{"formula": "RuCp2 adsorbed on Ru(10-15)", "xc": "detailed balance with unit sticking on r²SCAN+rVV10//rev-vdW-DF2", "remark": "the same calculation in rev-vdW-DF2 missed its lab check on binding energies; some starts fell apart, so it may be short-lived", "lg(k_des/s⁻¹) at T = 200 °C": -25.1, "lg(k_des/s⁻¹) at T = 300 °C": -17.8, "lg(k_des/s⁻¹) at T = 400 °C": -12.8}